{"compound": "samarium vanadate", "space_group": "I4₁/a, tetragonal", "system": "holes", "method": "r2SCAN+SOC", "absolute Seebeck coefficient S(T = 900 K) at doping level N = 1e+18 cm⁻³ [μV/K]": 857, "absolute Seebeck coefficient S(T = 900 K) at doping level N = 1e+19 cm⁻³ [μV/K]": 659, "absolute Seebeck coefficient S(T = 900 K) at doping level N = 1e+20 cm⁻³ [μV/K]": 461, "absolute Seebeck coefficient S(T = 900 K) at doping level N = 1e+21 cm⁻³ [μV/K]": 263}
{"compound": "SrIn2P2", "space_group": "P63/mmc", "system": "electrons", "method": "r2SCAN+SOC", "remark": "The undoped crystal's own electrons and holes change the coefficient by 10 μV/K or more up to 10¹⁸ per cm³ at 900 K, and the second set's often at heavier doping and lower temperature too. Those values hang on the gap, and on giving electrons and holes the same relaxation time. r2SCAN usually makes a gap too narrow. HSE06 gives these bands a gap of 1.03 eV", "absolute Seebeck coefficient S(T = 900 K) at doping level N = 1e+18 cm⁻³ [μV/K]": -601, "absolute Seebeck coefficient S(T = 900 K) at doping level N = 1e+19 cm⁻³ [μV/K]": -454, "absolute Seebeck coefficient S(T = 900 K) at doping level N = 1e+20 cm⁻³ [μV/K]": -287, "absolute Seebeck coefficient S(T = 900 K) at doping level N = 1e+21 cm⁻³ [μV/K]": -133}
{"compound": "CdSe₂O₅", "space_group": "C2/c, monoclinic", "system": "holes", "method": "r2SCAN+SOC", "absolute Seebeck coefficient S(T = 900 K) at doping level N = 1e+18 cm⁻³ [μV/K]": 813, "absolute Seebeck coefficient S(T = 900 K) at doping level N = 1e+19 cm⁻³ [μV/K]": 614, "absolute Seebeck coefficient S(T = 900 K) at doping level N = 1e+20 cm⁻³ [μV/K]": 416, "absolute Seebeck coefficient S(T = 900 K) at doping level N = 1e+21 cm⁻³ [μV/K]": 219}
{"compound": "Sr₂ZnS₃", "space_group": "Pnma, orthorhombic", "system": "conduction-band electrons", "method": "HSE06+SOC", "absolute Seebeck coefficient S(T = 900 K) at doping level N = 1e+18 cm⁻³ [μV/K]": -559, "absolute Seebeck coefficient S(T = 900 K) at doping level N = 1e+19 cm⁻³ [μV/K]": -362, "absolute Seebeck coefficient S(T = 900 K) at doping level N = 1e+20 cm⁻³ [μV/K]": -180}
{"compound": "NaBa₃BiO₆", "space_group": "R-3c, rhombohedral", "system": "holes", "method": "r2SCAN+SOC", "absolute Seebeck coefficient S(T = 900 K) at doping level N = 1e+18 cm⁻³ [μV/K]": 831, "absolute Seebeck coefficient S(T = 900 K) at doping level N = 1e+19 cm⁻³ [μV/K]": 632, "absolute Seebeck coefficient S(T = 900 K) at doping level N = 1e+20 cm⁻³ [μV/K]": 434, "absolute Seebeck coefficient S(T = 900 K) at doping level N = 1e+21 cm⁻³ [μV/K]": 239}
{"compound": "rubidium permanganate", "space_group": "Pnma, orthorhombic", "system": "conduction-band electrons", "method": "r2SCAN+SOC", "remark": "The electrons are so heavy that they may hop rather than move in bands, which the calculation assumes", "absolute Seebeck coefficient S(T = 900 K) at doping level N = 1e+18 cm⁻³ [μV/K]": -854, "absolute Seebeck coefficient S(T = 900 K) at doping level N = 1e+19 cm⁻³ [μV/K]": -656, "absolute Seebeck coefficient S(T = 900 K) at doping level N = 1e+20 cm⁻³ [μV/K]": -457, "absolute Seebeck coefficient S(T = 900 K) at doping level N = 1e+21 cm⁻³ [μV/K]": -259}
{"compound": "Rb₂Zn₃S₄", "space_group": "Ibam, orthorhombic", "system": "holes", "method": "HSE06+SOC", "absolute Seebeck coefficient S(T = 900 K) at doping level N = 1e+18 cm⁻³ [μV/K]": 814, "absolute Seebeck coefficient S(T = 900 K) at doping level N = 1e+19 cm⁻³ [μV/K]": 616, "absolute Seebeck coefficient S(T = 900 K) at doping level N = 1e+20 cm⁻³ [μV/K]": 418, "absolute Seebeck coefficient S(T = 900 K) at doping level N = 1e+21 cm⁻³ [μV/K]": 220}
{"compound": "zinc-blende ZnO", "system": "conduction-band electrons", "method": "HSE06+SOC", "absolute Seebeck coefficient S(T = 900 K) at doping level N = 1e+18 cm⁻³ [μV/K]": -458, "absolute Seebeck coefficient S(T = 900 K) at doping level N = 1e+19 cm⁻³ [μV/K]": -264, "absolute Seebeck coefficient S(T = 900 K) at doping level N = 1e+20 cm⁻³ [μV/K]": -103}
{"compound": "potassium orthosilicate", "space_group": "P2₁/c, monoclinic", "system": "conduction-band electrons", "method": "r2SCAN+SOC", "absolute Seebeck coefficient S(T = 900 K) at doping level N = 1e+18 cm⁻³ [μV/K]": -547, "absolute Seebeck coefficient S(T = 900 K) at doping level N = 1e+19 cm⁻³ [μV/K]": -350, "absolute Seebeck coefficient S(T = 900 K) at doping level N = 1e+20 cm⁻³ [μV/K]": -166}
{"compound": "MgHfPd₂Bi₂", "space_group": "I-42d, tetragonal", "system": "conduction-band electrons", "method": "r2SCAN+SOC", "remark": "The undoped crystal's own electrons and holes change the coefficient by 10 μV/K or more up to 10¹⁹ per cm³ at 300 K, up to 10²⁰ at 600 K and up to 10²⁰ at 900 K, and the second set's often at heavier doping and lower temperature too. Those values, of which some even have their sign reversed, hang on the overlap, and on giving electrons and holes the same relaxation time. HSE06 gives these bands no gap", "absolute Seebeck coefficient S(T = 900 K) at doping level N = 1e+18 cm⁻³ [μV/K]": 20, "absolute Seebeck coefficient S(T = 900 K) at doping level N = 1e+19 cm⁻³ [μV/K]": 13, "absolute Seebeck coefficient S(T = 900 K) at doping level N = 1e+20 cm⁻³ [μV/K]": -61, "absolute Seebeck coefficient S(T = 900 K) at doping level N = 1e+21 cm⁻³ [μV/K]": -125}
{"compound": "orthorhombic-I zirconium dioxide", "system": "conduction-band electrons", "method": "HSE06+SOC", "absolute Seebeck coefficient S(T = 900 K) at doping level N = 1e+18 cm⁻³ [μV/K]": -769, "absolute Seebeck coefficient S(T = 900 K) at doping level N = 1e+19 cm⁻³ [μV/K]": -571, "absolute Seebeck coefficient S(T = 900 K) at doping level N = 1e+20 cm⁻³ [μV/K]": -373, "absolute Seebeck coefficient S(T = 900 K) at doping level N = 1e+21 cm⁻³ [μV/K]": -180}
{"compound": "ordered CaTe₀.₈S₀.₂", "space_group": "Immm, orthorhombic", "system": "holes", "method": "r2SCAN+SOC", "absolute Seebeck coefficient S(T = 900 K) at doping level N = 1e+18 cm⁻³ [μV/K]": 569, "absolute Seebeck coefficient S(T = 900 K) at doping level N = 1e+19 cm⁻³ [μV/K]": 373, "absolute Seebeck coefficient S(T = 900 K) at doping level N = 1e+20 cm⁻³ [μV/K]": 196, "absolute Seebeck coefficient S(T = 900 K) at doping level N = 1e+21 cm⁻³ [μV/K]": 70}
{"compound": "ScNiP", "space_group": "Pnma", "system": "holes", "method": "HSE06+SOC", "absolute Seebeck coefficient S(T = 900 K) at doping level N = 1e+18 cm⁻³ [μV/K]": -20, "absolute Seebeck coefficient S(T = 900 K) at doping level N = 1e+19 cm⁻³ [μV/K]": -16, "absolute Seebeck coefficient S(T = 900 K) at doping level N = 1e+20 cm⁻³ [μV/K]": 20, "absolute Seebeck coefficient S(T = 900 K) at doping level N = 1e+21 cm⁻³ [μV/K]": 59}
{"compound": "BaAg2MgV2O8", "space_group": "P-3", "system": "electrons", "method": "r2SCAN+SOC", "remark": "The electrons are so heavy that they may hop rather than move in bands, which the calculation assumes", "absolute Seebeck coefficient S(T = 900 K) at doping level N = 1e+18 cm⁻³ [μV/K]": -908, "absolute Seebeck coefficient S(T = 900 K) at doping level N = 1e+19 cm⁻³ [μV/K]": -710, "absolute Seebeck coefficient S(T = 900 K) at doping level N = 1e+20 cm⁻³ [μV/K]": -512, "absolute Seebeck coefficient S(T = 900 K) at doping level N = 1e+21 cm⁻³ [μV/K]": -314}
{"compound": "GeOSe", "space_group": "P2₁/c, monoclinic", "system": "conduction-band electrons", "method": "r2SCAN+SOC", "absolute Seebeck coefficient S(T = 900 K) at doping level N = 1e+18 cm⁻³ [μV/K]": -584, "absolute Seebeck coefficient S(T = 900 K) at doping level N = 1e+19 cm⁻³ [μV/K]": -387, "absolute Seebeck coefficient S(T = 900 K) at doping level N = 1e+20 cm⁻³ [μV/K]": -202, "absolute Seebeck coefficient S(T = 900 K) at doping level N = 1e+21 cm⁻³ [μV/K]": -73}
{"compound": "NbRhGe", "space_group": "Pnma", "system": "electrons", "method": "HSE06+SOC", "absolute Seebeck coefficient S(T = 900 K) at doping level N = 1e+18 cm⁻³ [μV/K]": 14, "absolute Seebeck coefficient S(T = 900 K) at doping level N = 1e+19 cm⁻³ [μV/K]": 14, "absolute Seebeck coefficient S(T = 900 K) at doping level N = 1e+20 cm⁻³ [μV/K]": 12, "absolute Seebeck coefficient S(T = 900 K) at doping level N = 1e+21 cm⁻³ [μV/K]": -12}